[DFT-r2SCAN] Ta3Co7FeAl (space group P3m1, No. 156): net spin moment = 1.14 μB/atom
[DFT-PBEsol] Ba2UCrO6 (space group P4/mmm, No. 123), ordered, space group P4/mmm, 67% unlike pairs: net spin moment = 0.40 μB/atom
[DFT-r2SCAN] Hf4CrC2Te (space group P-6m2), on the lattice of Hf4AlC2Te: net spin moment = 0.37 μB/atom
[DFT-PBEsol] pyrochlore Y2Mo2O7, +0.8% [001] uniaxial strain: net spin moment = 0.36 μB/atom